## rhombohedral MgBa$_2$B$_2$O$_6$ (R-3m, no. 166)
WC results
hole eff. mass (directional harmonic avg.): 1.206 m_0